Calculated properties

Ba3Mg2Zn(101) in P4/mmm (11.7 Å thick layer) was studied in HSE06 hybrid DFT, where its workfunction equals 2.59 eV.
Within HSE06 hybrid DFT, Mg2AuAg(110) in Fm-3m (4.6 Å thick layer) is found to have a computed band gap of 0.00 eV.
Co5Pd2Ni in R3m was studied in DFT-LDA (remark: doubtful: it includes the strain energy of another functional's geometry), where its enthalpy of formation equals 0.12 eV atom⁻¹.
Within B3LYP, BST50 in Imm2 (remark: doubtful: it includes the strain energy of another functional's geometry) is found to have an energy of mixing ΔE_mix (reference states: BaTiO3 and SrTiO3, both in space group Amm2) of 9.115 meV/atom.
Within optB88-vdW, hafnium trisulfide in P2_1/m is found to have a computed largest energy gap near the Fermi level of 1.120 eV and a computed energy gap between occupied and unoccupied states of 1.120 eV. Measurements on it find an optical gap of 1.95 eV (ZrSe3 type, diffuse reflectance spectroscopy).
Within GGA-PBEsol, plutonium oxyfluoride(100) in P4/nmm (9.8 Å thick layer) is found to have a surface energy σ of 0.91 J m-2.
Within r2SCAN meta-GGA, a neutral Ti-on-Zn antisite in Ti3ZnN in Pm-3m (35-atom cell) is found to have a N(E) within ~0.4 eV of EF of 0.675 states/eV per atom.
Within r2SCAN meta-GGA, the neutral hafnium vacancy (V_{Hf}) (site 2 of 2) in Hf2TiMo3N6 in P1 (vs. pure elements, 36 atoms/cell) is found to have an E_form of 3.75 eV.
Nb6Mo in C2/m was studied in r2SCAN meta-GGA, where its atomic volume equals 17.6 Å³ per atom.
Within r2SCAN meta-GGA, the neutral cobalt vacancy (V_{Co}) (site 2 of 3) in Ti2MoCo9 in R3m (36-atom supercell) is found to have an average displacement of first-nearest-neighbor atoms away from the defect site of -0.029 angstrom and a largest displacement of a host atom of 0.151 angstrom.
MgRuGa(100) in Amm2 (6.3 Å thick layer) was studied in DFT-LDA (remark: doubtful: it includes the strain energy of another functional's geometry), where its surface energy σ equals 1.57 J m-2.
Within SOGGA, La3CoGa3Ge2 in P-62m (remark: doubtful: it includes the strain energy of another functional's geometry) is found to have an enthalpy of formation of -0.68 eV atom⁻¹.
Cl substituting for Se in W2S3Se in P3m1 (1 in 4) was studied in rev-vdW-DF2, where its substitution energy E_sub equals 0.78 eV.
LaY2Sc3O9 in Cm was studied in HSE06 hybrid DFT, where its computed band gap equals 4.91 eV.
Within GGA-PBEsol, MnPt3Al2 in P4/mmm is found to have a N(E) within ~0.4 eV of EF of 0.325 states/eV per atom and a maximum spin magnetic moment on a single atom of 3.700 μB.
Within r2SCAN meta-GGA, an indium atom occupying a mercury lattice site (In_{Hg}) in HgGaAlS3Se in P1 (substituted fraction x = 1/5) is found to have a lattice constant a of 5.684 angstrom, a lattice constant b of 5.761 angstrom, a lattice parameter c of 6.469 angstrom, a mean distance between the dopant and its 4 nearest neighbours of 2.607 angstrom and a per-atom volume change ΔV/V0 of 1.293 %.
Within HSE06 hybrid DFT, Ga7Al3(110) in C2/m (11.5 Å thick layer) (remark: doubtful: it includes the strain energy of another functional's geometry) is found to have a surface energy σ of 0.57 J m-2.
Within GGA-PBEsol, Ba2MgSeO6(110) in Fm-3m (8.4 Å thick layer) is found to have a computed min. direct gap of 0.917 eV.
Within vdW-DF3-opt1, Ag in Fm-3m (remark: doubtful) is found to have a N(E) within ~0.4 eV of EF of 0.292 states/eV per atom.
Within rev-vdW-DF2, the (001) surface of Co2Ge in P4/nmm (5.8 Å film) is found to have a computed band gap of 0.00 eV. Measurements on bulk Co2Ge (hexagonal, P63/mmc) find a band gap of 0 eV (metallic, no gap).
Within r2SCAN+D3(BJ), a bromine atom occupying a sulfur lattice site (Br_{S}) (site 1 of 2) in SnPtS2Te2 in P3m1 (substituted fraction x = 1/8) is found to have a lattice constant a of 3.869 angstrom, a lattice parameter c of 11.96 angstrom, a mean distance between the dopant and its 3 nearest neighbours of 2.912 angstrom and a per-atom volume change ΔV/V0 of 2.292 %.
Within r2SCAN meta-GGA, NbMoGe4 in C2/m is found to have an enthalpy of formation of -0.17 eV atom⁻¹.
As substituting for S in BaIn2S2Se2 in Cccm (1 in 8) was studied in GGA-PBEsol, where its computed energy gap between occupied and unoccupied states equals 0.354 eV.
CoO8Cl2 in R-3 was studied in DFT-LDA (remark: doubtful: it includes the strain energy of another functional's geometry), where its enthalpy of formation equals -0.33 eV atom⁻¹.